DFT results

## Ba2PbHfO6 (Fm-3m), Sb substituting for Pb, 1 in 4
PET-MAD-S 1.6+D3(BJ) (machine-learned potential) results
ΔE_sub: -2.3 eV

## BaCl2F2Mg (Cm, monoclinic), Se at the Cl position (site 2 of 4), 1 in 8
DFT (PBE) results
ΔE_sub: 3.0 eV

## titanium(III) nitride, Sn at the Ti position, 1 in 16
DFT (PBE) results
ΔE_sub: 6.6 eV

## Ge3N8Si3 (Cc, monoclinic), O at the N position (site 5 of 8), 1 in 16
DFT (LDA) results
remark: doubtful: it includes the strain energy of another functional's geometry
ΔE_sub: -0.2 eV

## C5GePb3Si3 (P3m1, trigonal), Bi at the Pb position (site 1 of 3), 1 in 9
DFT (PBE) results
ΔE_sub: 0.7 eV

## HgLi4Rh2Si (R3m, rhombohedral), Ga at the Si position, 1 in 4
DFT (LDA) results
ΔE_sub: 0.4 eV

## ZrSiC2 (P3m1), V substituting for Si (site 2 of 2), 1 in 8
DFT (PBE) results
ΔE_sub: 0.6 eV

## ZrO2 (P42/nmc), Nb substituting for Zr, 1 in 8
DFT (PBE) results
remark: doubtful: it includes the strain energy of another functional's geometry
ΔE_sub: 3.3 eV

## trisodium orthovanadate (I-42m, tetragonal), Mo at the vanadium position, 1 in 4
DFT (r2SCAN) results
ΔE_sub: 3.0 eV

## PbFBr (P4/nmm), Cl substituting for Br, 1 in 8
MACE-MPA-0 (machine-learned potential) results
ΔE_sub: -0.3 eV

## Li2Fe2CS (P4mm), N substituting for C, 1 in 4
SevenNet-0 (machine-learned potential) results
remark: doubtful: it relaxed to a cell whose proportions differ from the given one's by over 8%
ΔE_sub: -0.9 eV

## C2GeSi2Sn (Cm, monoclinic), Ga at the Si position, 1 in 10
DFT (PBE) results
remark: doubtful: it includes the strain energy of another functional's geometry
ΔE_sub: 0.5 eV

## C2NbSi (P6_3mc, hexagonal), N at the C position (next to 3 Nb and 1 Si), 1 in 16
PET-OMAD-S (machine-learned potential) results
ΔE_sub: -2.2 eV

## chalcopyrite cadmium germanium diarsenide, Sn at the Ge position, 1 in 8
r2SCAN+rVV10 results
remark: doubtful: it includes the strain energy of another functional's geometry
ΔE_sub: -0.1 eV

## cadmium metagermanate (R-3c, rhombohedral), Si at the Ge position, 1 in 8
DFT (PBEsol) results
ΔE_sub: -2.6 eV

## AlB2P3 (P3m1, trigonal), Zn at the Al position, 1 in 4
rSCAN results
remark: doubtful: it includes the strain energy of another functional's geometry
ΔE_sub: 0.4 eV

## CdS2Zn (R3m, rhombohedral), Al at the Zn position (site 2 of 2), 1 in 8
DFT (PBEsol) results
ΔE_sub: 0.6 eV

## MgLu2S4 (I41/amd), Ag substituting for Mg, 1 in 4
RPBE results
ΔE_sub: 3.4 eV

## CuPt-ordered InAlP2 (R3m), Ge substituting for P (next to 3 Al and 1 In), 1 in 14
DFT (PBEsol) results
ΔE_sub: 1.9 eV

## MnS (I-4m2), Zn substituting for Mn, 1 in 16
r2SCAN+rVV10 results
remark: doubtful: it includes the strain energy of another functional's geometry
ΔE_sub: 0.4 eV

## S3SeTaW (P3m1, trigonal), Sb at the Se position, 1 in 4
r2SCAN+rVV10 results
remark: doubtful: it includes the strain energy of another functional's geometry
ΔE_sub: 2.3 eV

## N3Ti2Zr (P-3m1, trigonal), Bi at the Zr position, 1 in 4
DFT (PBEsol) results
ΔE_sub: 7.9 eV

## GeHfO8Zr2 (Pm, monoclinic), Sc at the Zr position (site 1 of 2), 1 in 4
MACE-MPA-0 (machine-learned potential) results
remark: doubtful
ΔE_sub: 1.4 eV

## w-boron nitride (P6_3mc, hexagonal), S at the N position, 1 in 18
r2SCAN+D4 results
remark: doubtful: it includes the strain energy of another functional's geometry
ΔE_sub: 8.9 eV